| Compound | Symmetry | Case | Theory | Remark | Result |
|---|---|---|---|---|---|
| Y<sub>2</sub>AgCu<sub>4</sub>Ga<sub>3</sub> | P-4m2, #115 | - | r2SCAN | - | electronic density of states near the Fermi level (within about 0.4 eV) 0.502 states/eV per atom |
| Sc<sub>5</sub>Ti<sub>3</sub>N<sub>8</sub> | R-3m, #166 | point defect Ti<sub>Sc</sub><sup>0</sup> (site 3 of 3), calculated in a cell of 32 atoms | r2SCAN | - | electronic density of states near the Fermi level (within about 0.4 eV) 0.279 states/eV per atom |
| RuIr<sub>7</sub> | Fm-3m, #225 | - | HSE06 | - | electronic density of states near the Fermi level (within about 0.4 eV) 0.725 states/eV per atom |
| Sr<sub>6</sub>ZnBi<sub>2</sub> | P31m, #157 | point defect V<sub>Sr</sub><sup>0</sup> (4-fold site), calculated in a cell of 27 atoms | HSE06 | doubtful: the average over energy may be far from the value at the Fermi level itself, and can even change the other way | electronic density of states near the Fermi level (within about 0.4 eV) 0.289 states/eV per atom |
| Pd (palladium) | - | point defect Hf<sub>Pd</sub>, substitution level 1/27 | r2SCAN+SOC | - | electronic density of states near the Fermi level (within about 0.4 eV) 1.404 states/eV per atom |
| TiMoSeTe<sub>3</sub> | P-1, #2 | point defect V<sub>Se</sub><sup>0</sup>, calculated in a cell of 24 atoms | r2SCAN | doubtful: the average over energy may be far from the value at the Fermi level itself, and can even change the other way | electronic density of states near the Fermi level (within about 0.4 eV) 0.476 states/eV per atom |
| V<sub>7</sub>Ni | I4/mmm, #139 | - | HSE06 | - | electronic density of states near the Fermi level (within about 0.4 eV) 0.749 states/eV per atom |
| Ti<sub>3</sub>Ru<sub>4</sub>Al | Pmmm, #47 | - | PBEsol | - | electronic density of states near the Fermi level (within about 0.4 eV) 0.413 states/eV per atom |
| Ni<sub>13</sub>Au<sub>3</sub> | Amm2, #38 | - | TM | - | electronic density of states near the Fermi level (within about 0.4 eV) 1.299 states/eV per atom; maximum local spin moment 0.702 μ_B |
| MnFe<sub>5</sub>Co<sub>6</sub> | C2/m, #12 | point defect Pt<sub>Co</sub> (next to 6 Fe and 2 Mn), substitution level 1/12 | r2SCAN | - | electronic density of states near the Fermi level (within about 0.4 eV) 0.371 states/eV per atom; degree of spin polarisation around E<sub>F</sub> -23.22 %; net μ<sub>spin</sub> per cell 57.65 μ_B; maximum local spin moment 3.560 μ_B |
| YSi2 | P6/mmm | Na substituting for Si, 6.25% Na | HSE03 | doubtful | electronic density of states near the Fermi level (within about 0.4 eV) 0.439 states/eV per atom |
| CeRhIn<sub>5</sub> | P4/mmm, #123 | point defect Au<sub>Rh</sub>, substitution level 1/4 | HSE12s | - | electronic density of states near the Fermi level (within about 0.4 eV) 0.329 states/eV per atom; degree of spin polarisation around E<sub>F</sub> -1.27 %; net μ<sub>spin</sub> per cell 3.99 μ_B; maximum local spin moment 1.001 μ_B |
| TiW<sub>7</sub> | Im-3m, #229 | point defect V<sub>W</sub><sup>0</sup> (next to 2 Ti and 6 W), calculated in a cell of 32 atoms | PBEsol | - | electronic density of states near the Fermi level (within about 0.4 eV) 0.589 states/eV per atom |
| Ca2Cu6P5 | I4/mmm | neutral P vacancy (site 3 of 3), 26-atom cell | PBEsol | - | electronic density of states near the Fermi level (within about 0.4 eV) 0.238 states/eV per atom |
| Fe<sub>5</sub>Co<sub>3</sub>B<sub>4</sub> | Cm, #8 | point defect Zn<sub>Fe</sub> (site 4 of 5), substitution level 1/15 | PBEsol | - | electronic density of states near the Fermi level (within about 0.4 eV) 0.839 states/eV per atom; degree of spin polarisation around E<sub>F</sub> -26.31 %; net μ<sub>spin</sub> per cell 32.3 μ_B; maximum local spin moment 2.040 μ_B |
| Ni<sub>13</sub>Cu<sub>3</sub> | Amm2, #38 | point defect Co<sub>Ni</sub> (site 2 of 7), substitution level 1/26 | r2SCAN | - | electronic density of states near the Fermi level (within about 0.4 eV) 1.070 states/eV per atom; degree of spin polarisation around E<sub>F</sub> -71.42 %; net μ<sub>spin</sub> per cell 18.31 μ_B; maximum local spin moment 2.027 μ_B |
| Y<sub>3</sub>RhPd<sub>2</sub>Sn<sub>3</sub> | P31m, #157 | - | PBEsol | doubtful: the k-mesh, or the interpolation on it, may be too coarse | electronic density of states near the Fermi level (within about 0.4 eV) 0.410 states/eV per atom |
| ZrCu6Ga6 | C2/m | - | r2SCAN+SOC | - | electronic density of states near the Fermi level (within about 0.4 eV) 0.246 states/eV per atom |
| Ti<sub>4</sub>Al<sub>5</sub> | I4/mmm, #139 | point defect He<sub>i</sub><sup>0</sup>, calculated in a cell of 27 atoms | HSE06 | - | electronic density of states near the Fermi level (within about 0.4 eV) 0.489 states/eV per atom |
| TaRuPd<sub>2</sub> | P4/mmm, #123 | point defect Fe<sub>Ru</sub>, substitution level 1/8 | optPBE-vdW | - | electronic density of states near the Fermi level (within about 0.4 eV) 0.636 states/eV per atom; degree of spin polarisation around E<sub>F</sub> -14.56 %; net μ<sub>spin</sub> per cell 2.735 μ_B; maximum local spin moment 2.253 μ_B |
| NiAu<sub>2</sub>Zn | P4/mmm, #123 | point defect Ni<sub>Au</sub><sup>0</sup>, calculated in a cell of 32 atoms | r2SCAN+rVV10 | - | electronic density of states near the Fermi level (within about 0.4 eV) 0.489 states/eV per atom |
| CaAu2Al | P63/mmc | Ni substituting for Au, 25% Ni | LDA | - | electronic density of states near the Fermi level (within about 0.4 eV) 0.488 states/eV per atom |
| CdSnAsSb | Cm | - | rev-vdW-DF2 | - | electronic density of states near the Fermi level (within about 0.4 eV) 0.119 states/eV per atom |
| TaWMo<sub>3</sub>N<sub>5</sub> | P3m1, #156 | - | PBEsol | - | electronic density of states near the Fermi level (within about 0.4 eV) 0.488 states/eV per atom |
| Cu<sub>5</sub>Si<sub>2</sub>S<sub>7</sub> | P1, #1 | point defect As<sub>Si</sub>, substitution level 1/4 | rMS-RPBEl | - | electronic density of states near the Fermi level (within about 0.4 eV) 0.389 states/eV per atom |
| Mg<sub>8</sub>AuAl<sub>2</sub> | Immm, #71 | point defect V<sub>Au</sub><sup>0</sup>, calculated in a cell of 44 atoms | PBEsol | - | electronic density of states near the Fermi level (within about 0.4 eV) 0.366 states/eV per atom |
| NiV<sub>2</sub>Se<sub>6</sub> | C2/m, #12 | point defect S<sub>Se</sub> (site 2 of 3), substitution level 1/18 | BEEF-vdW | - | electronic density of states near the Fermi level (within about 0.4 eV) 0.352 states/eV per atom |
| In2Sb2SeTe5 | Cm | neutral Te vacancy (site 3 of 5), 30-atom cell | HSE06+D3(BJ) | - | electronic density of states near the Fermi level (within about 0.4 eV) 0.092 states/eV per atom |
| Ti<sub>8</sub>FeCo<sub>3</sub>In<sub>4</sub> | P1, #1 | - | PBEsol | - | electronic density of states near the Fermi level (within about 0.4 eV) 0.892 states/eV per atom; mixing energy relative to Ti<sub>2</sub>CoIn and Ti<sub>2</sub>FeIn in the C2/m structure 1.697 meV atom⁻¹ |
| TiAl (titanium aluminide) | P3m1, #156 | - | HSE06 | - | electronic density of states near the Fermi level (within about 0.4 eV) 0.622 states/eV per atom |
| Ti4NbCN4 | R-3m | P substituting for N (next to 6 Ti), 8.33% P | r2SCAN | - | electronic density of states near the Fermi level (within about 0.4 eV) 0.390 states/eV per atom |
| Sr<sub>2</sub>Ag<sub>2</sub>PBi | P3m1, #156 | point defect V<sub>Sr</sub><sup>0</sup> (site 2 of 2), calculated in a cell of 24 atoms | HSE06 | - | electronic density of states near the Fermi level (within about 0.4 eV) 0.183 states/eV per atom |